DFT results

crystal & space group & theory & E_form [eV per atom] \\
\hline
NiPtCuZn & F-43m, no. 216 & r²SCAN & -0.26 \\